We ran r2SCAN+rVV10 fit to orders, Monte Carlo on MnPtRh2Se6 (manganese platinum rhodium selenide) (R-3) (transition: Néel) and found that its Néel temperature TN from a fit to the energies of magnetic orderings is 77 K.
When CsBr2F (Amm2) is calculated with r2SCAN+rVV10, the atomic volume is 34.7 Å³ per atom.
We ran DFT-r2SCAN on GdFeB4 (Cmmm) and found that its magnetic moment per atom is 0.91 μB/atom.
When NiPtTe2 (nickel platinum telluride) (R-3m) is calculated with DFT-r2SCAN, the bulk elastic modulus is 51 GPa.
We ran r2SCAN+D4 on N2S6O4 (P1) and found that its E_hull (compound itself excluded from the hull) is 290 meV per atom.
When MnSc2VO6 (manganese scandium vanadium oxide) (R3) is calculated with DFT-r2SCAN (remark: the magnetic order is undecided), the maximum local magnetic moment is 3.91 μB and the saturation magnetic polarisation Js is 0.00 T.
When KCoMn2O6 (C2/m) is calculated with r2SCAN+U, the maximum local magnetic moment is 2.66 μB, the saturation magnetic polarisation Js is 0.52 T and the lowest energy among non-FM spin configurations, referenced to FM is 0.0 meV per magnetic atom.
We ran r2SCAN+rVV10 on Li2MgSnSe4 (P2/m) and found that its ΔEf is -1.06 eV per atom.